{"compound": "sodium hydroxide", "space_group": "I4_1md, no. 109", "method": "r²SCAN", "net magnetic moment [μB per atom]": 0.00}
{"compound": "WRe2B6", "space_group": "Cmcm, no. 63", "method": "r²SCAN", "net magnetic moment [μB per atom]": 0.00}